DFT results

Rb3TaSeTe3 (Cm), Cm order with 53% unlike pairs by PBEsol => cell volume per atom 40.0 Å³ per atom
rhombohedral CdFe₆Si (R3̄m, #166), no spin by PBEsol (remark: doubtful) => unit cell dimension c 20.50 angstrom
hexagonal GaNiZr (P6̄2m, #189) by SCAN => density of electronic states g(E) within roughly 0.2 eV on either side of the Fermi level 0.339 states/eV per atom
CaCoF5 (C2/m), -1% biaxial strain in the (001) plane by HSE06 => theoretical minimum direct band gap 4.497 eV, max. atomic spin moment ms 3.301 μB, strain energy per atom 2.502 meV/atom, half-trace of the in-plane stress tensor (compression negative) -2.322 GPa
RhGe2 (Fm-3m) by HSE06 => cell volume per atom 16.9 Å³ per atom
trigonal FeLaN₂ (P3₁21, #152) by PBEsol => density of electronic states g(E) within roughly 0.4 eV on either side of the Fermi level 0.678 states/eV per atom, spin polarisation in the vicinity of the Fermi level -0.67 %, max. atomic spin moment ms 0.582 μB
cubic NbAlPb₂O₆ (Fm3̄m, #225) by PBEsol => lowest zone-center optical phonon frequency (negative if imaginary) 18.31 cm^-1, ⟨ε∞⟩ 6.873, static refractive index n(0) averaged over directions 2.622, linear birefringence (e-ray index minus o-ray index) 0.000
tetragonal W₅CoTa₄ (P4/mmm, #123), on the lattice of Ta4NbW5 by r2SCAN => average nearest-neighbour interatomic distance 2.775 angstrom, mean distance d_avg of the 8 nearest atoms from the Co site 2.690 angstrom
tetragonal VNb₄C₄ (I4/m, #87), on the lattice of Nb4ZrC4 by r2SCAN => net spin moment 0.18 μ_B/atom
LuHfNi2Ga4 (Amm2) by PBEsol => cell volume per atom 15.3 Å³ per atom
monoclinic Pt₁₀Mg₂As₃P (C2, #5), on the lattice of Mg2Ni10As3P by HSEsol => theoretical band gap Eg 0.00 eV
tetragonal Sn₃SrBa₂O₉ (P4/mmm, #123) by PBEsol => effective mass of electrons 0.17 m_e